Calculated properties

Calculations on a neutral vacancy on the F sublattice (VF) (site 5 of 6) in a sheet of MnAs$_2$F$_{12}$ (45 atoms per supercell) with DFT-PBEsol (remark: doubtful) yield an electron work function of 7.23 eV.

With vdW-DF3-opt1, we obtain for a (100) film of Co2N (about 8 Å thick) an electron work function of 4.78 eV.

With optPBE-vdW, we obtain for Nb$_6$MoCr (1 0 0) in I4/mmm (t$_{film}$ = 6.8 Å) an electron work function of 4.69 eV.

With hybrid DFT (HSE06), we obtain for ordered W$_{0.5}$Mo$_{0.5}$Ru$_3$ (10$\bar{1}$0) in P$\bar{3}$m1 (t$_{film}$ = 9.4 Å) an electron work function of 4.37 eV.

With hybrid DFT (HSE06), we obtain for Ag$_4$Zn$_3$ (1 0 0) in I4/mmm (t$_{film}$ = 7.6 Å) an electron work function of 3.96 eV.

Calculations on a (100) film of LaBi3 (about 9 Å thick ({110} on the underlying tetragonal axes), with Pb for the outermost Bi) with DFT-PBEsol yield an electron work function of 3.53 eV.

Calculations on Hf$_2$Pt$_3$ (0 0 1) in I4/mmm (t$_{film}$ = 14.6 Å) with DFT (r2SCAN) yield an electron work function of 5.06 eV.

Calculations on Ca$_2$Mg$_3$Y (1 1 0) in P4/mmm (t$_{film}$ = 8.1 Å) with DFT-PBEsol yield an electron work function of 3.27 eV.

Calculations on AlB2-type GdB$_2$ (11$\bar{2}$0) (t$_{film}$ = 6.5 Å) with hybrid DFT (HSE06) yield an electron work function of 2.53 eV.

With DFT (LDA), we obtain for Ba$_2$AgCu (0 1 0) in P2$_1$/m (t$_{film}$ = 6.9 Å) an electron work function of 1.77 eV.

Calculations on the (001) surface of AuAl in P4/nmm (5.3 Å film) with WC yield an electron work function of 4.54 eV.

Calculations on a film, in (001) orientation, of TaNb$_{11}$ (≈15-Å-thick layer) with DFT (r2SCAN) yield an electron work function of 3.55 eV.

With HSE06+D3(BJ), we obtain for an isolated sheet of NbTe$_2$ in P$\bar{6}$m2 (1L) an electron work function of 5.19 eV.

Calculations on Ti$_3$Ir$_2$CuGaAl$_2$ (0 1 0) in Amm2 (t$_{film}$ = 6.2 Å) with hybrid DFT (HSE06) yield an electron work function of 4.61 eV.

With r2SCAN+rVV10, we obtain for the (10-10) surface of RuIr in P-3m1 (9.4 Å film) an electron work function of 5.22 eV.

With DFT-PBEsol, we obtain for a film, in (010) orientation, of Ru$_2$PtGa$_3$ (around 13 Å thick, {110} surface in the parent cubic setting) an electron work function of 4.83 eV.

With DFT-PBEsol, we obtain for a film, in (001) orientation, of WNiSi (≈10-Å-thick layer, indices in the ordered crystal's lattice basis) an electron work function of 4.62 eV.

With DFT-PBEsol, we obtain for a film, in (100) orientation, of La$_2$AgSn$_2$ (≈8-Å-thick layer, indices in the ordered crystal's lattice basis) an electron work function of 2.94 eV.

With DFT-PBEsol, we obtain for CaRhSi (1 0 1) in P4/nmm (t$_{film}$ = 14.0 Å) an electron work function of 4.22 eV.

With DFT (r2SCAN), we obtain for L12 FePd$_3$ (3 1 1) (t$_{film}$ = 5.8 Å) an electron work function of 4.47 eV.

With DFT (LDA), we obtain for BaRhB (1 0 1) in P4/nmm (t$_{film}$ = 10.8 Å) an electron work function of 3.31 eV.

With DFT-PBEsol, we obtain for Ca$_2$NiC$_2$ (0 1 0) in P$\bar{3}$m1 (t$_{film}$ = 6.6 Å) an electron work function of 3.11 eV.

With MGGAC, we obtain for Sc$_2$Ni$_3$Zn (10$\bar{1}$0) in P6$_3$/mmc (t$_{film}$ = 12.9 Å) an electron work function of 3.56 eV.

With DFT (LDA), we obtain for a (100) film of Pt4Ni4Ga (about 8 Å thick (on the ordered crystal's own axes), with Au for the outermost Ni) an electron work function of 5.34 eV.

Calculations on V$_5$Pd$_7$ (1 0 0) in C2/m (t$_{film}$ = 8.1 Å) with DFT (LDA) yield an electron work function of 4.58 eV.

With WC, we obtain for MgSc$_2$Pd$_4$Sn (11$\bar{2}$0) in R$\bar{3}$m (t$_{film}$ = 4.6 Å) an electron work function of 3.50 eV.

Calculations on CuSnSb$_2$ (1 1 0) in I$\bar{4}$2d (t$_{film}$ = 10.9 Å) with hybrid DFT (HSE06) yield an electron work function of 4.75 eV.

Calculations on ordered Mg$_{2.5}$Zn$_{0.5}$Ga$_2$ (1 1 0) in P4/mmm (t$_{film}$ = 4.7 Å) with DFT (LDA) yield an electron work function of 3.83 eV.

Calculations on a film, in (10$\bar{1}$0) orientation, of Ca$_2$Ag (≈7-Å-thick layer) with DFT (r2SCAN) yield an electron work function of 2.76 eV.

Calculations on the (10-11) surface of Co2NiCu2 in R-3m (6.4 Å film) with vdW-DF2 yield an electron work function of 4.46 eV.

Calculations on the (110) surface of TiV2Ru in F-43m (10.6 Å film) with vdW-DF-cx yield an electron work function of 4.58 eV.

Calculations on Pt$_2$Cu (0 0 1) in I4/mmm (t$_{film}$ = 22.3 Å) with SCAN+rVV10 yield an electron work function of 5.93 eV.